1. an O vacancy near the interface of SiO2 on 4H-SiC(1-100), 2.0 Å into the amorphous SiO2 from interface 1, at a site bonded to 2 Si: DFT-HSE06 (remark: one site in one model; the carrier is trapped on other atoms nearby) net spin moment (charge state -1) 1 μB, shortest distance across the vacancy, Si-Si (charge state -1) 2.41 Å, largest Hirshfeld spin of one atom, on C (charge state -1) 0.47 μB
2. O vacancy with 2 La in place of 2 Hf beside it near the interface of orthorhombic HfO2(100) on amorphous SiO2, within orthorhombic-phase HfO2 at a distance of 0.3 Å from interface 1: DFT-HSE06 (remark: one site in one model) net spin moment (charge state -1) 1 μB, largest Hirshfeld spin of one atom, on Si (charge state -1) 0.56 μB
3. N on Si's site with added H near the interface of SiO2 on Si0.75Ge0.25(001) strained to Si, depth in Si0.75Ge0.25 = 8.1 Å, relative to interface 1: DFT-HSE06 (remark: one site in one model; the passivant doesn't stay bonded at the defect) net spin moment (charge state 0) 0.00 μB
4. Si2N2O/Si(001), Si dangling bond (backed by three Si, a centre of the Pb family) with added Cl near the interface, at a depth of 0.9 Å in the Si from interface 1: DFT-HSE06 (remark: one site in one model) net spin moment (charge state 0) 0.00 μB, length of the Cl atom's shortest bond, to Si (charge state 0) 2.093 Å, intrinsic atomic orbital (IAO) charge of the Cl atom (charge state 0) -0.22 e
5. adjacent substitutional niobium (on the tungsten site) and phosphorus (on the sulfur site) in free-standing monolayer 2H-WS2: DFT-HSE06 (remark: such sites, shapes and spins missed their lab check) net spin moment (charge +1) 3 μB, distance from the Nb atom to its nearest neighbour, P (charge +1) 2.44 Å, Bader charge of the Nb atom (charge +1) 1.65 e, distance from the P atom to its nearest neighbour, W (charge +1) 2.41 Å, Bader charge of the P atom (charge +1) -0.56 e, distance from the Nb atom to its nearest neighbour, S (charge 0) 2.42 Å
6. O dangling bond (backed by one Si) with added F near the interface of SiO2 on Si(001), a-SiO2 side of interface 1, d = 4.0 Å: DFT-HSE06 (remark: one site in one model) net spin moment (charge state 0) 0.00 μB, length of the F atom's shortest bond, to O (charge state 0) 1.417 Å, intrinsic atomic orbital (IAO) charge of the F atom (charge state 0) -0.13 e
7. Al vacancy near the interface of SiO2 on the polar faces of Al0.25Ga0.75N, d = 3.9 Å from interface 2 into Al0.25Ga0.75N, (000-1) N-face of Al0.25Ga0.75N abutting SiO2, NN: 4 N: DFT-HSE06 (remark: one site in one model; the defect moves or rebonds away from this site) net spin moment (charge state +2) 1 μB, shortest distance across the vacancy, N-N (charge state +2) 1.42 Å, largest Hirshfeld spin of one atom, on N (charge state +2) 0.58 μB
8. an O vacancy near the interface of Al2O3 on As-terminated GaAs(001), 4.7 Å into the amorphous Al2O3 from interface 1, the upper As-terminated (001) face of GaAs against Al2O3, at a site bonded to 2 Al: DFT-HSE06 (remark: one site in one model) net spin moment (charge state 0) 0.00 μB, shortest distance across the vacancy, Al-Al (charge state 0) 2.69 Å
9. near-interface V_Ga, fully strained (pseudomorphic) Al0.5Ga0.5N on GaN(0001), 1.0 Å from interface 2 into the Al0.5Ga0.5N facing the N-polar (000-1) face of GaN, bonded to 4 N: DFT-HSE06 (remark: one site in one model; a broken-symmetry spin state) net spin moment (charge state +1) 0.00 μB, shortest distance across the vacancy, N-N (charge state +1) 3.55 Å, largest Hirshfeld spin of one atom, on N (charge state +1) 0.75 μB
10. O vacancy with 2 H atoms added near the interface between orthorhombic Hf0.5Zr0.5O2(100) and amorphous SiO2, a-SiO2 side of interface 1, d = 0.6 Å: DFT-HSE06 (remark: one site in one model) net spin moment (charge state +2) 0.00 μB
11. N_O defect near the interface between amorphous Al2O3 and the amorphous InGaZnO4 beneath it, at a depth of 1.8 Å in amorphous InGaZnO4 from interface 2, with 2 In and 2 Zn nearest neighbors: DFT-HSE06 (remark: one site in one model) net spin moment (charge state -1) 0.00 μB, length of the N atom's shortest bond, to Zn (charge state -1) 1.892 Å, intrinsic atomic orbital (IAO) charge of the N atom (charge state -1) -1.32 e